β-Si3N4(0001) with surface densities of 6.0 nm⁻² for NH2 and 6.0 nm⁻² for NH, band of the N-H stretch of weakly hydrogen-bonded NH bonded to two Si (one mode per cell) at the reacting site after the step N-MoF5* + N2H4 → N-MoF4(NHNH2)* + HF (earlier: MoF6 binds at N-H and loses F as HF; one surface proton had also moved), simulation cell of 1.5 nm² by PBEsol (remark: such values missed their lab check in r2SCAN+rVV10; the product may have lower forms) => harmonic frequency 3354 cm-1
gaseous TiCl, name: titanium monochloride by PBE0-D3(BJ)//ωB97X-D3(BJ) (remark: the doublet is spin-contaminated, so the true gap may differ much) => electronic energy difference E(doublet) − E(quartet) 0.56 eV
amorphous SiO2 with 4.1 OH per nm², bis(cyclopentadienyl)dihydridomolybdenum adsorbed on a full inhibitor layer of (dimethylamino)trimethylsilane (bound by SiMe3(NMe2) + H* → SiC3H9* + C2H7N; 2.8 per nm²), 1.45 nm² cell, gas at 10 Pa by transition-state theory on ωB97M-V//r²SCAN+rVV10 (remark: not checked against measurements; one patch of a glass that a learned potential made; the slab has a lower form; with estimated vibrations) => log10(θ) at adsorption-desorption equilibrium for the intact molecule, 250 °C, reactions ignored -7.0
CH2NC* dissociation into CH2* and CN* on the Ni/Si-terminated NiSi(111) surface by rev-vdW-DF2 (remark: this method missed its lab check; the surface itself rearranges) => transition-state energy relative to the adsorbed reactant 1.51 eV